| crystal | space group | method | longitudinal speed of sound in a polycrystal [km/s] | transverse speed of sound in a polycrystal [km/s] | elastic Debye temperature [K] |
|---|---|---|---|---|---|
| Sc3CPb | Pm-3m, no. 221 | PET-OMAD-S (machine-learned potential) | 5.610 | 3.499 | 435.7 |